Crystal & Space group & Method & Volume [Å³/atom] \\
\hline
Ca2PdGa3 & Fmmm & DFT-PBEsol & 20.4 \\